r²SCAN predicts that CuPaP2 [I4/mmm] has an interband part of Im ε(ω) at a photon energy of 3 eV of 18 and an interband part of Im ε(ω) at a photon energy of 5 eV of 11. r2SCAN+SOC gives ordered RbSnSb0.5P0.5 [P3m1] a SOC-induced valence-band spin splitting of 0.00 meV, an energy separation of the spin-split conduction bands of 35 meV and a SOC-induced spin-splitting parameter α (conduction band) of 0.76 eV Å. r²SCAN gives NiAuAs2 [P-3m1] a Ni 3d contribution to N(EF) in states per eV per Ni atom of 0.41, an Au 5d contribution to N(EF) in states per eV per Au atom of 0.14, an As 4s contribution to N(EF) in states per eV per As atom of 0.057 and an As 4p contribution to N(EF) in states per eV per As atom of 0.35. r²SCAN predicts that Ca3Mg2Au4 [C2/m] has an interband part of Im ε(ω) at a photon energy of 0.5 eV of 83, an interband part of Im ε(ω) at a photon energy of 0.75 eV of 47, an interband part of Im ε(ω) at a photon energy of 1 eV of 29, an interband part of Im ε(ω) at a photon energy of 1.25 eV of 22, an interband part of Im ε(ω) at a photon energy of 1.5 eV of 18 and an interband part of Im ε(ω) at a photon energy of 2 eV of 11. r2SCAN+rVV10 gives NpPb3Na2Se6 [C2/m] an effective mass mn* for electrons 6° away from the c axis of 4.4 m_e, an effective mass of electrons along the crystallographic b axis of 5.8 m_e and an effective mass of conduction electrons along a direction inclined 6° to the reciprocal lattice vector a* of 11 m_e. r2SCAN+rVV10 predicts that C22H32MnN12O10 [P-1] has a principal EFG component Vzz at the Mn site of -1.70 ×10²¹ V/m², a Mn-site field-gradient asymmetry parameter of 0.72, a magnitude of the Mn quadrupole coupling constant of 13.6 MHz and a frequency of the uppermost Mn NQR line of 3.77 MHz. r2SCAN+rVV10 gives In2SiS3 [P-1] an elastic constant C45 of -0.2 GPa, an elastic constant C46 of -0.4 GPa and an elastic constant C56 of -0.2 GPa. r2SCAN+rVV10 predicts that Bi2IrCa [P4/nmm] has a minimum Ir–Bi interatomic distance of 2.76 Å, a dNN(Bi–Bi) of 3.18 Å and a minimum Ca–Ir interatomic distance of 3.22 Å. r²SCAN gives ReMnSr2N4 [Pmmn] a DOS(EF) of 0.22 per eV per atom. r²SCAN predicts that Ti3CTe3 [P21/m] has a plasma energy ħω_p of 2.12 eV, an rms Fermi velocity ⟨v_F²⟩^(1/2) of 3.20 ×10⁵ m/s, a ρ0λ product of 38.6 ×10⁻¹⁶ Ω m², a lowest free-carrier plasma energy of 0.43 eV, a maximum plasma frequency of 3.54 eV and a ρλ product along the best axis of 14.6 ×10⁻¹⁶ Ω m². r²SCAN predicts that In3Ti4Zr [P4/mmm] has an unscreened plasma energy of the conduction electrons of 2.22 eV, a minimum Drude plasma frequency over polarization directions of 1.34 eV, a lowest bulk plasmon energy of 14.20 eV, a fraction of incident sunlight absorbed by an opaque specimen of 43 %, a T_vis of a 10 nm film of 26 % and an energy width ΔE of the hyperbolic window of 0.00 eV. r2SCAN+SOC gives PbGeI4 [C2/m] a SOC-induced valence-band spin splitting of 0.00 meV, a linear spin-splitting coefficient for holes of 0.00 eV Å, an energy separation of the spin-split conduction bands of 0.00 meV and a SOC-induced spin-splitting parameter α (conduction band) of 0.00 eV Å. r2SCAN+SOC predicts that ScVO4 (scandium vanadate) [P2/c] has a SOC-induced valence-band spin splitting of 0.00 meV, a linear spin-splitting coefficient for holes of 0.00 eV Å, an energy separation of the spin-split conduction bands of 0.00 meV and a SOC-induced spin-splitting parameter α (conduction band) of 0.00 eV Å. r2SCAN+rVV10 predicts that ordered Sr0.75Ca0.25I2 [R-3m] has a mh* (ab plane) of 1.8 m_e and a mh* along c of 0.49 m_e. r²SCAN predicts that In2Au8Sb [P-1] has a magnitude of the Sb quadrupole coupling constant of 139 MHz and a frequency of the uppermost Sb NQR line of 39.3 MHz. r²SCAN gives Au2AgPtSr8 [P2/m] a principal EFG component Vzz at the Ag site of 0.96 ×10²¹ V/m² and an Ag-site field-gradient asymmetry parameter of 0.88.